Computed values

MoF6 on Si-terminated tetragonal MoSi2(112); r2SCAN+rVV10//rev-vdW-DF2 (remark: the same calculation in rev-vdW-DF2 missed its lab check on binding energies); free energy of adsorption with harmonic vibrational contributions at 200 °C and 10 Pa: -2.05 eV; free energy of adsorption with harmonic vibrational contributions at 300 °C and 10 Pa: -1.83 eV; free energy of adsorption with harmonic vibrational contributions at 400 °C and 10 Pa: -1.62 eV
CH3CH(CH3)CH(CH3)CH3 adsorbed on Ru(10-15); optB88-vdW//rev-vdW-DF2 (remark: the same calculation in rev-vdW-DF2 missed its lab check on binding energies); free energy of adsorption with harmonic vibrational contributions at 200 °C and 10 Pa: 0.25 eV; free energy of adsorption with harmonic vibrational contributions at 300 °C and 10 Pa: 0.50 eV; free energy of adsorption with harmonic vibrational contributions at 400 °C and 10 Pa: 0.75 eV